trigonal Y-Sc-Pd-Ga compound YScPd2Ga2 (11-20) surface [P-3m1], d_slab = 8.8 Å / DFT (PBEsol) / work function: 4.15 eV
cubic RhAsTe (001) surface [P213], d_slab = 9.2 Å / DFT (LDA) / work function: 5.03 eV
monoclinic MoVSe2Te2 [Pm], 2D sheet, 1 layer thick / v2-sregTM (remark: doubtful) / work function: 5.57 eV
monoclinic Ti-Ta-Nb compound Ti2TaNb8 (100) surface [C2/m], d_slab = 11.6 Å / DFT (PBEsol) / work function: 3.55 eV
orthorhombic NbCoTe2 (niobium cobalt telluride) [Cmce], 2D sheet, 1 layer thick / rVV10 / work function: 4.53 eV
orthorhombic Ba-Au-Cu compound Ba2AuCu (110) surface [Amm2], d_slab = 9.7 Å / BLYP / work function: 0.91 eV
Ca-Mg-Rh compound Ca2MgRh3, thin (10-10)-oriented layer, slab thickness of about 10 Å, surface indexed in the ordered cell / hybrid DFT (HSE06) / work function: 2.94 eV
rhombohedral Ir-Co compound Ir3Co4 (11-20) surface [R-3m], d_slab = 5.2 Å / DFT (PBEsol) / work function: 4.90 eV
La6ZnBi2 [P-62m], (10-10) surface, 7.5 Å film / DFT (PBEsol) / work function: 2.85 eV
tetragonal Ag-In compound Ag3In (100) surface [I4/mmm], d_slab = 4.2 Å / DFT (PBEsol) / work function: 4.31 eV
Ta-Pt compound Ta3Pt4, thin (110)-oriented layer, thickness ≈ 7 Å / EV93 / work function: 4.16 eV
monoclinic AgSbSe3 (100) surface [C2/m], d_slab = 20.4 Å / HSE12s / work function: 5.51 eV
orthorhombic TmAgSe2 (thulium silver selenide) [P212121], (001) slab, d_slab = 6.8 Å / PBEsol+SOC / work function: 5.83 eV
hexagonal Ir-Cu compound IrCu3 (10-10) surface [P63/mmc], d_slab = 4.5 Å / DFT (PBEsol) / work function: 5.05 eV
Rb2HgGeSe4, thin (001)-oriented layer, thickness ≈ 14 Å, indices referred to the ordered cell, S substituted for the outermost Se / DFT (r2SCAN) / work function: 5.41 eV
tetragonal Ta-Rh-In compound Ta4Rh5In (110) surface [P4/mmm], d_slab = 6.1 Å / HSE12s / work function: 4.44 eV